## MgMn2Hg2Te5 (space group Cm), on the lattice of MgCd2Hg2Te5
HSE06 results
max. atomic spin moment m_s: 4.528 μ_B

## AgCu2PTe4 (space group Aem2)
PET-OMat-S (machine-learned potential) results
compression modulus: 47 GPa

## Nb5Mo (space group P4/mmm)
SCAN+rVV10 results
volume per atom: 17.3 A^3/atom

## Sc4HfTaCo6 (space group I4/mmm)
PBEsol results
compression modulus: 139 GPa

## CrRu3 (space group Pm-3m), on the lattice of CrCo3
MS-PBEl results
density of electronic states g(E) within roughly 0.2 eV on either side of the Fermi level: 0.752 states/eV per atom
average v_F: 5.909 10⁵ m/s
max. atomic spin moment m_s: 0.001 μ_B

## Sc4Pt2PdCu (space group R-3m)
PBEsol results
volume per atom: 17.1 A^3/atom

## Ag2GeS3 (space group Cc), -1.5% biaxial strain in the (001) plane
r2SCAN results
orientationally averaged effective hole mass (harmonic average): 0.452 m₀
energy relative to the unstrained structure: 2.760 meV/atom
average in-plane stress (σ_xx + σ_yy)/2 (tensile > 0): -1.265 GPa

## TaWCo3Ni3 (space group Amm2)
PET-OMat-S (machine-learned potential) results
lowest optical phonon frequency at Γ (imaginary shown as negative): 96.26 cm⁻¹

## Ge2SnSiO8 (space group Pmmm), -1% uniaxial strain along [001]
evGW0@PBEsol results
calculated E_g^dir: 4.194 eV

## HgPd2Ag (space group Fm-3m)
rSCAN results
volume per atom: 16.9 A^3/atom

## Ti2Ag (space group Fmmm)
optB86b-vdW results
density of electronic states g(E) within roughly 0.4 eV on either side of the Fermi level: 0.829 states/eV per atom

## Mg4Pb (space group P-3m1)
PBEsol+D3 results
volume per atom: 23.3 A^3/atom